First-principles data

With hybrid DFT (HSE06), we obtain for cubic CsRbNi2F6 [Fm-3m] a volume of 14.3 Å³ per atom.